Computed values

Within LAK, I substituting for Se (site 6 of 7) in Ta2W2Se7Te (P1) (1 in 14) is found to have a density of states within about 0.4 eV of the Fermi level of 0.337 states/eV per atom.
Within rev-vdW-DF2, monoclinic molybdenum ditelluride is found to have a density of states within about 0.4 eV of the Fermi level of 0.350 states/eV per atom.
Within LDA, cubic YPtGe (F-43m, #216) is found to have a density of states within about 0.4 eV of the Fermi level of 0.956 states/eV per atom.
P substituting for Te (site 3 of 8) in ZrMo3Te8 (Pm) (1 in 16) was studied in rVV10, where its density of states within about 0.4 eV of the Fermi level equals 0.593 states/eV per atom.
Within GGA-PBEsol, Au incorporated on the Pd sublattice (Au_{Pd}) (next to 2 In, 3 Mn, 1 Pd and 6 Rh) in monoclinic MnRh₂Pd₂In (Pm, #6) (dopant: Au, 25%) is found to have a density of states within about 0.4 eV of the Fermi level of 0.847 states/eV per atom, a spin polarisation near the Fermi level of 22.65 %, a net spin moment of the cell of 7.418 μB and a largest spin moment on one atom of 3.550 μB.
Neutral interstitial C (Cᵢ) in trigonal TaNbCN (P3m1, #156) (simulation box of 36 atoms) was studied in GGA-PBEsol, where its density of states within about 0.4 eV of the Fermi level equals 0.365 states/eV per atom.
Within GGA-PBE, tetragonal Li₂Mg₃As₂S (P4/mmm, #123) is found to have a density of states within about 0.4 eV of the Fermi level of 0.180 states/eV per atom.
Within PW91, O incorporated on the F sublattice (O_{F}) in cubic Rb₂KVF₆ (Fm-3m, #225) (dopant: O, 16.7%) is found to have a density of states within about 0.4 eV of the Fermi level of 0.040 states/eV per atom, a spin polarisation near the Fermi level of 99.94 %, a net spin moment of the cell of 1 μB and a largest spin moment on one atom of 1.007 μB.
Within GGA-PBE, a neutral vacancy on the Ta sublattice (V_{Ta}) (site 1 of 2) in orthorhombic Ta₂WMoP₄ (Amm2, #38) (simulation box of 24 atoms) is found to have a density of states within about 0.4 eV of the Fermi level of 0.370 states/eV per atom.
Neutral antisite Zr on the Sr sublattice (Zr_{Sr}) in cubic BaSrZrNbO₆ (F-43m, #216) (simulation box of 40 atoms) was studied in GGA-PBEsol, where its density of states within about 0.4 eV of the Fermi level equals 0.342 states/eV per atom.
Li incorporated on the Ni sublattice (Li_{Ni}) (site 1 of 6) in orthorhombic MnFe₂Pt₃Ni₆ (Pmm2, #25) (dopant: Li, 8.33%) was studied in vdW-DF-cx, where its density of states within about 0.4 eV of the Fermi level equals 0.837 states/eV per atom, its spin polarisation near the Fermi level equals -26.00 %, its net spin moment of the cell equals 27.5 μB and its largest spin moment on one atom equals 3.454 μB.
Zn incorporated on the Pt sublattice (Zn_{Pt}) in tetragonal CoPtAl₂ (P4/mmm, #123) (substituted fraction x = 1/8) was studied in GGA-PBE, where its density of states within about 0.4 eV of the Fermi level equals 0.379 states/eV per atom, its spin polarisation near the Fermi level equals 2.20 %, its net spin moment of the cell equals 6.259 μB and its largest spin moment on one atom equals 0.833 μB.